Computed values

Compound, Space group, System, Functional, Result
chalcopyrite CuGaTe2, No. 122, "temperature: 300, mass of: Te, mass: 79.0", "Boltzmann equation in r2SCAN, with Te's mass set to 79", "mean lattice thermal conductivity at 300 K by the Boltzmann equation in r2SCAN, with one element's mass changed 10.21 W/(m K); lattice thermal conductivity in its best direction at 300 K by the Boltzmann equation in r2SCAN, with one element's mass changed 10.37 W/(m K); lattice thermal conductivity in its worst direction at 300 K by the Boltzmann equation in r2SCAN, with one element's mass changed 10.12 W/(m K); ratio of the best direction's lattice thermal conductivity to the worst's at 300 K by the Boltzmann equation in r2SCAN, with one element's mass changed 1.02; mean lattice thermal conductivity with one isotope of each element at 300 K by the Boltzmann equation in r2SCAN, with one element's mass changed 10.31 W/(m K); mean width of the phonons, as a share of their frequency, at 300 K by the Boltzmann equation in r2SCAN, with one element's mass changed 1.44 %"
Y5Sb4S, No. 87, -, r2SCAN+rVV10, bulk modulus 70 GPa